RPBE predicts that a single Ir adatom at an A-type step on Ir(111) with Sn in every other edge site (remark: the same calculation in r2SCAN+rVV10 missed its lab check on barriers; the adatom is metastable, as it's lower once it enters or rearranges the surface; the added element's arrangement is assumed) has an energy barrier for adatom hops across the upper terrace of 0.359 eV, a ledge diffusion barrier, hopping at the foot of the step of 1.091 eV, a hopping barrier for interlayer transport down the step, measured from the upper-edge site of 0.867 eV, an additional step-edge barrier for hopping down, taken as descent saddle energy minus terrace saddle energy of 0.443 eV, a step-down diffusion barrier via atomic exchange, relative to the upper-edge site of 0.076 eV and an Ehrlich–Schwöbel barrier via atomic exchange (saddle-point energy at the step minus that on the terrace) of -0.349 eV.